Calculated properties

## V2HfTa2C5 (R3m), neutral C vacancy (next to 6 Ta), 40-atom cell, from the pure elements
PET-OMat-S (machine-learned potential) results
formation enthalpy: 0.5 eV

## SrGa2Te4 (Cccm), neutral missing strontium atom, 28 atoms per supercell, pure elements as reference
r2SCAN meta-GGA results
formation enthalpy: 6.0 eV

## TlSbO3 (R-3), neutral missing thallium atom, 30 atoms per supercell, pure elements as reference
r2SCAN meta-GGA results
formation enthalpy: 3.1 eV

## HfTa4Nb2C7 (C2/m), neutral Ta-on-Nb antisite, 28-atom cell, from the pure elements
HSE06 hybrid DFT results
remark: doubtful: it includes the strain energy of another functional's geometry
formation enthalpy: -0.1 eV

## Pb3CdSe3Te (R3m), neutral tellurium-on-selenium antisite (site 1 of 3), 32 atoms per supercell, pure elements as reference
PET-OMat-S (machine-learned potential) results
formation enthalpy: 0.4 eV

## Cr5B2Ge (I4/mcm), neutral missing boron atom, 32 atoms per supercell, pure elements as reference
rev-vdW-DF2 results
remark: doubtful: it includes the strain energy of another functional's geometry
formation enthalpy: 2.1 eV

## CdHgSSe (P3m1), neutral Se vacancy (site 2 of 3), 36-atom cell, from the pure elements
r2SCAN meta-GGA results
formation enthalpy: 1.7 eV

## CsGeBrI2 (P1), neutral missing cesium atom, 30 atoms per supercell, pure elements as reference
DFT-LDA results
remark: doubtful: it includes the strain energy of another functional's geometry
formation enthalpy: 3.8 eV

## Ga2AlAsSb2 (Pm), neutral missing gallium atom (site 4 of 4), 24 atoms per supercell, pure elements as reference
OFR2 results
remark: doubtful: it includes the strain energy of another functional's geometry
formation enthalpy: 2.5 eV

## V3Mo4 (R-3), neutral missing vanadium atom, in the molybdenum-rich limit, using a cell of 28 atoms
SG4 results
remark: doubtful: it includes the strain energy of another functional's geometry
formation enthalpy: 3.7 eV

## CsAgPSe3 (P21/c), neutral Se vacancy (site 3 of 3), 24-atom cell, from the pure elements
rev-vdW-DF2 results
remark: doubtful: it includes the strain energy of another functional's geometry
formation enthalpy: 0.7 eV

## Mg7In2Ga (P3m1), neutral missing magnesium atom (next to 3 Ga, 3 In and 8 Mg), 40 atoms per supercell, pure elements as reference
HSE06 hybrid DFT results
remark: doubtful: it includes the strain energy of another functional's geometry
formation enthalpy: 0.0 eV

## Sc4IrZn3 (P4/mmm), neutral Zn vacancy (site 1 of 3), 32-atom cell, from the pure elements
DFT (PBEsol) results
formation enthalpy: 1.5 eV

## RhCu2Al3 (P-3m1), neutral missing aluminum atom (8-fold site), 36 atoms per supercell, pure elements as reference
r²SCAN+D3(BJ) results
remark: doubtful
formation enthalpy: 1.9 eV

## Ca2CrPO7 (Cm), neutral fluorine interstitial, 33 atoms per supercell, pure elements as reference
r2SCAN meta-GGA results
formation enthalpy: -2.2 eV

## ordered Mg0.5Zn0.5Sc (P4mm), neutral missing zinc atom, 32 atoms per supercell, pure elements as reference
mBEEF results
remark: doubtful: it includes the strain energy of another functional's geometry
formation enthalpy: 1.4 eV